## θ-aluminum oxide, Mg-Si pair (Mg_Al–Si_Al), charge +1, spin 1/2, on the Al site with 4 O at a mean 1.77 Å and the Al site with 6 O at a mean 1.93 Å, about C1 symmetry, nucleus: Al with 6 O at 1.87 to 1.96 Å, 1.96 Å from the atom with the most spin
PBEsol on HSE06 geometries results
remark: HSE06, which gave the structure, may spread the hole too far; the isotropic part lacks core polarization
²⁷Al isotropic hyperfine coupling constant: -10.5 MHz
b(²⁷Al) = (A_∥ − A_iso)/2: 0.49 MHz

## wurtzite aluminum nitride in P63mc, Ga-Li pair (Ga_Al–Li_Al), charge 0, spin 1, about Cs symmetry, nucleus: Al with 4 N at 1.87 to 1.91 Å, 4.62 Å from the atom with the most spin, mean of 2 alike
HSE results
remark: the isotropic part lacks core polarization
²⁷Al isotropic hyperfine coupling constant: -13.3 MHz
b(²⁷Al) = (A_∥ − A_iso)/2: 0.56 MHz